When the (10-10) GaMgSc surface in P-62m (12.0 Å thin film) is calculated with DFT-LDA, the density of electronic states g(E) within roughly 0.2 eV on either side of the Fermi level is 0.677 states/eV per atom.
When the (101) CuInSn surface in P4_2/mmc (7.3 Å thin film) is calculated with DFT (PBEsol), the density of electronic states g(E) within roughly 0.2 eV on either side of the Fermi level is 0.385 states/eV per atom.
We ran DFT (PBEsol) on the (110) Pt5TiV4 surface in P4/mmm (3.8 Å thin film) and found that its density of electronic states g(E) within roughly 0.2 eV on either side of the Fermi level is 1.348 states/eV per atom.
When IrMnTiZn in F-43m is calculated with hybrid DFT (HSE06), the density of electronic states g(E) within roughly 0.2 eV on either side of the Fermi level is 0.244 states/eV per atom, the spin polarisation in the vicinity of the Fermi level is 95.69 % and the largest atomic spin magnetic moment is 4.236 μB.
We ran DFT (PBEsol) on the (111) Ga3Y surface in Pm-3m (7.3 Å thin film) and found that its density of electronic states g(E) within roughly 0.2 eV on either side of the Fermi level is 0.586 states/eV per atom.
When the (010) surface of Sc6SeS5 in C2/m (11.0 Å film) is calculated with r²SCAN+SOC, the density of electronic states g(E) within roughly 0.2 eV on either side of the Fermi level is 0.386 states/eV per atom.
When the (10-11) Mo2V2W surface in R-3m (3.6 Å thin film) is calculated with DFT (PBEsol), the density of electronic states g(E) within roughly 0.2 eV on either side of the Fermi level is 1.577 states/eV per atom.
When Bi2CaRh in P4/nmm is calculated with DFT-LDA, the density of electronic states g(E) within roughly 0.2 eV on either side of the Fermi level is 0.723 states/eV per atom.
When AuIn2SbSn2 in R-3m is calculated with WC, the density of electronic states g(E) within roughly 0.2 eV on either side of the Fermi level is 0.403 states/eV per atom.
We ran DFT (r2SCAN) on the (010) surface of HfNiP in Pnma (3.7 Å film) and found that its density of electronic states g(E) within roughly 0.2 eV on either side of the Fermi level is 0.676 states/eV per atom.
We ran DFT (PBEsol) on a slab model of the (100) surface of NbPt3 (with a thickness of about 9 Å) and found that its density of electronic states g(E) within roughly 0.2 eV on either side of the Fermi level is 0.643 states/eV per atom.
We ran hybrid DFT (HSE06) on the (10-10) surface of Hf2TlC in P63/mmc (11.5 Å film) and found that its density of electronic states g(E) within roughly 0.2 eV on either side of the Fermi level is 0.358 states/eV per atom.
We ran hybrid DFT (HSE06) on the (11-20) CCr2Ga surface in R-3m (4.3 Å thin film) and found that its density of electronic states g(E) within roughly 0.2 eV on either side of the Fermi level is 0.286 states/eV per atom, its spin polarisation in the vicinity of the Fermi level is 23.23 % and its largest atomic spin magnetic moment is 2.517 μB.
When BaPt2Zn2 in I4/mmm is calculated with AM05, the density of electronic states g(E) within roughly 0.2 eV on either side of the Fermi level is 0.375 states/eV per atom.
We ran hybrid DFT (HSE06) on a slab model of the (100) surface of Ni2YZn4 (approximately 10 Å thick, indexed in the unit cell of the ordered structure) and found that its density of electronic states g(E) within roughly 0.2 eV on either side of the Fermi level is 0.358 states/eV per atom.
We ran DFT (r2SCAN) on the (100) Ta8Ti surface in I4/mmm (14.7 Å thin film) and found that its density of electronic states g(E) within roughly 0.2 eV on either side of the Fermi level is 1.116 states/eV per atom.
We ran DFT (r2SCAN) on the (100) Au3KSn3 surface in Pmmn (9.3 Å thin film) (remark: doubtful: the k-mesh, or the interpolation on it, may be too coarse) and found that its density of electronic states g(E) within roughly 0.2 eV on either side of the Fermi level is 0.279 states/eV per atom.
When the (101) AlHf4Ni surface in P4/mcc (8.1 Å thin film) is calculated with hybrid DFT (HSE06), the density of electronic states g(E) within roughly 0.2 eV on either side of the Fermi level is 0.739 states/eV per atom.
We ran DFT (PBEsol) on a (001) film of Y5Ir2 (about 7 Å thick) and found that its density of electronic states g(E) within roughly 0.2 eV on either side of the Fermi level is 1.049 states/eV per atom.
When Ag7Cu in P4/mmm is calculated with hybrid DFT (HSE06), the density of electronic states g(E) within roughly 0.2 eV on either side of the Fermi level is 0.238 states/eV per atom.
We ran DFT-LDA on the (001) P4V surface in C2/m (19.5 Å thin film) and found that its density of electronic states g(E) within roughly 0.2 eV on either side of the Fermi level is 0.380 states/eV per atom.
We ran hybrid DFT (HSE06) on the (100) BiOS2Te surface in P4/nmm (11.8 Å thin film) and found that its density of electronic states g(E) within roughly 0.2 eV on either side of the Fermi level is 0.233 states/eV per atom.
We ran MS-B86bl on Ni3Rh in Pm-3m and found that its density of electronic states g(E) within roughly 0.2 eV on either side of the Fermi level is 1.273 states/eV per atom, its mean Fermi velocity ⟨vF⟩ is 2.946 10⁵ m/s, its spin polarisation in the vicinity of the Fermi level is -50.61 % and its largest atomic spin magnetic moment is 0.855 μB.
We ran DFT (PBEsol) on the (010) AgAl6Cu2Ni surface in Cm (4.1 Å thin film) (remark: doubtful) and found that its density of electronic states g(E) within roughly 0.2 eV on either side of the Fermi level is 0.430 states/eV per atom.